At the PBEsol on HSE06 geometries level, a missing Si atom in hafnon (HfSiO4) (charge +1, spin 3/2, about Cs symmetry, nucleus: Hf with 8 O at 2.11 to 2.22 Å, 4.63 Å from the atom with the most spin) (remark: this charge is never the stable one; a lower, rearranged state exists; the state is in doubt; the ground state is unsure) shows a spin density integrated over the atom's Voronoi cell of -0.010 electrons. According to PBEsol on r2SCAN+rVV10 geometries, a freestanding MgO thin film with (210) surfaces and 16 cation layers derived from the Fm-3m rocksalt structure (double-sided adsorption, 2 H2O per side per (2×1) cell of 39 Å²) (remark: not checked against measurements) has an energy relative to the bulk rock salt (Fm-3m) phase and free H2O at 0 K of 39.2 meV per cation. At the HISS level, a substitutional nitrogen impurity (N_O) in an amorphous oxide of Ga and Zn in the atomic ratio 2:1 (in place of an O atom that had three Ga nearest neighbors at 1.84, 1.86 and 1.87 Å) (remark: a learned potential made the glass; not checked against measurements, and a related check on crystals missed; a single hole may be bound too weakly; one site in one model) shows an effective correlation energy U_eff of 0.13 eV. According to HSE06 on r2SCAN geometries, an O atom (bonded to 2 In and 1 Ga; 3.12 Å from the defect) at an O vacancy (charge 0; the missing O was bonded to 3 In; nearest metals In at 1.8 Å, In at 1.8 Å, In at 2.1 Å, Ga at 3.6 Å and Zn at 3.7 Å) in a-InGaZnO (In:Ga:Zn = 3:1:2) (remark: such values missed their lab check; a learned potential made the glass) has a ¹⁷O quadrupolar coupling constant C_Q of 5.02 MHz. At the PBE0-D3(BJ) on r2SCAN+rVV10 geometries level, the reaction Si-N + HF → Si-F + H-N of one molecule with one Si-N bond in hydrogenated amorphous silicon nitride (SiN:H) with 20% H (modelled as Si44N62H26) (at one 1.76 Å bond picked as typical, with the attacked Si bonded to 4 N, and the leaving N to 3 Si at angles of 120° and 122° to the bond) (remark: the glass is a bond-switching model) shows a calculated band gap E_g at Γ of the pristine host (no molecule present) of 6.19 eV and a calculated band gap E_g of the simulation cell (Γ point, pre-reactive complex) of 6.14 eV. According to DFT-HSE06, Si on the Hf site in monoclinic HfO2 (space group P21/c) (remark: the carriers may be the host's own; a charge may not be stable; the host's gap may be too narrow) has a charge-state transition level (4+/2+) referenced to the VBM of 0.49 eV, a charge-state transition level (4+/2+) under the CBM of 5.19 eV, a charge-state transition level (2+/0) referenced to the VBM of 1.12 eV and a charge-state transition level (2+/0) under the CBM of 4.56 eV. At the rev-vdW-DF2//r2SCAN+rVV10 level, the etch step CHF3(g) → CF2 (near the surface, with no covalent bond to it) + F (on 1 Al) + H (on 1 N) (CHF3 breaking its C-F bond) on clean AlN(10-10) (cell area 0.93 nm²) (remark: not checked against measurements) shows an activation energy E_a with respect to the adsorbed reactant state of 0.32 eV, an E_TS (relative to separated reactants) of -0.32 eV and an E_a,rev of 0.86 eV. At the r2SCAN+rVV10 level, the etch step *IrCl3 + *Cl → IrCl4(g) (the Ir is an adatom, and takes Cl from the terrace) on Ir(111) with a terrace Cl coverage of 3.9 nm⁻² (1.02 nm² supercell) (remark: not checked against measurements; the open-shell product is less sure) shows a ΔE_rxn including desorption of the products of 4.89 eV, a ΔE_des of the gaseous product of 4.57 eV and a desorption energy of the gas-phase product from its most stable adsorbed configuration found of 5.11 eV. At the ωB97M-V//ωB97X-D3(BJ) level, the reaction Ir(N2)(g) → Ir(g) + N2(g) (remark: not checked against measurements) shows a D_0 of 0.81 eV. According to transition-state theory on rev-vdW-DF2//r2SCAN+rVV10, the reaction C4H10O3P* → C4H10O2P* + O* at a full inhibitor layer of butylphosphonic acid (bound by BuPO3H2 → PC4H10O3* + ½ H2; 5.4 per nm²) on bare Cu(111) (1.48 nm² cell) (remark: r2SCAN+rVV10 missed its lab check on layers' densities and losses; faster ways of decomposing weren't searched; other bonds change too; the product can fall back, so it assumes a further step that takes 1 s; the products may lie far above their lowest places) has a log10 of the site-normalized net reaction rate in s⁻¹ at 150 °C, with competing channels neglected of -24.3, a log10 of the site-normalized net reaction rate in s⁻¹ at 250 °C, with competing channels neglected of -19.6, a log10 of the site-normalized net reaction rate in s⁻¹ at 350 °C, with competing channels neglected of -16.5 and a log10 of the site-normalized net reaction rate in s⁻¹ at 450 °C, with competing channels neglected of -14.2. According to DFT-PBEsol, Ni substituting for Al at the NiAl(110)/Ta-terminated WC-type TaN(0001) coincidence interface (interface area per antisite atom 1.51 nm², commensurate at 13:20 surface cells, 16.1° twist, TaN strains 1.5% / -0.6%) (remark: not checked against measurements; an idealized interface, with no sites tried inside the TaN) has a lowest segregation energy, referenced to a substitutional site in bulk NiAl (negative values favour segregation) of -0.86 eV. At the DFT-PBEsol level, Ge-doped wurtzite Al0.67Sc0.33N with Ge on 6.25% of cation sites and charge-compensating vacancies on 2.08% of cation sites (σ = 0, single SQS configuration, Al28Sc16Ge3N48) (remark: the same calculation in r2SCAN+rVV10 missed its lab check) shows an ion-clamped dielectric constant perpendicular to c of 5.51 and an electronic dielectric constant along [0001] of 5.79.